Simulation summary

Q: What does LDA (VWN) give for a (001) surface slab of titanium silicide TiSi (approximately 10 Å thick, with Cu on the outermost Si sites)?
A: The electronic density of states near the Fermi level (within about 0.2 eV) is 0.951 states/eV per atom, the spin polarization near the Fermi level is 7.46 % and the largest single-site spin moment (m_max) is 0.160 μ_B.

Task: estimate the revPBE result for Pd(111) (thickness t = 13.7 Å).
Answer: electronic density of states near the Fermi level (within about 0.2 eV) 2.315 states/eV per atom

Task: estimate the DFT (PBEsol) result for tetragonal intermetallic TiNb(110) (I41/amd, tetragonal) (thickness t = 4.6 Å).
Answer: electronic density of states near the Fermi level (within about 0.2 eV) 1.407 states/eV per atom

Q: What does DFT (PBEsol) give for C14 Mg2Ca(10-10) (thickness t = 5.4 Å)?
A: The electronic density of states near the Fermi level (within about 0.2 eV) is 0.826 states/eV per atom.

Q: What does optB88-vdW give for a sheet of ReSSe (P-3m1) (4 layers)?
A: The electronic density of states near the Fermi level (within about 0.2 eV) is 0.692 states/eV per atom.

Q: What does DFT (r2SCAN) give for orthorhombic intermetallic WMo(001) (Imma, orthorhombic) (thickness t = 4.4 Å)?
A: The electronic density of states near the Fermi level (within about 0.2 eV) is 0.808 states/eV per atom.

Task: estimate the DFT (PBE) result for ω-Zr(0001) (thickness t = 11.5 Å).
Answer: electronic density of states near the Fermi level (within about 0.2 eV) 1.232 states/eV per atom

Task: estimate the DFT (r2SCAN) result for orthorhombic intermetallic W5Mo2(100) (Fmmm, orthorhombic) (thickness t = 4.7 Å).
Answer: electronic density of states near the Fermi level (within about 0.2 eV) 0.825 states/eV per atom

Q: What does MS2 give for rhombohedral indium gallium telluride InGaTe2(11-20) (R-3m, rhombohedral) (thickness t = 6.3 Å)?
A: The electronic density of states near the Fermi level (within about 0.2 eV) is 0.270 states/eV per atom.

Q: What does DFT (PBEsol) give for orthorhombic intermetallic Al2Cu(010) (Cmcm, orthorhombic) (thickness t = 11.7 Å) (remark: doubtful)?
A: The electronic density of states near the Fermi level (within about 0.2 eV) is 0.385 states/eV per atom.

Q: What does DFT (PBE) give for a (110) film of FePt (about 8 Å thick, with Mo for the outermost Fe) (remark: doubtful)?
A: The electronic density of states near the Fermi level (within about 0.2 eV) is 0.885 states/eV per atom, the spin polarization near the Fermi level is -50.59 % and the largest single-site spin moment (m_max) is 2.475 μ_B.

Q: What does DFT (PBEsol) give for tetragonal SnP(100) (thickness t = 7.6 Å)?
A: The electronic density of states near the Fermi level (within about 0.2 eV) is 0.443 states/eV per atom.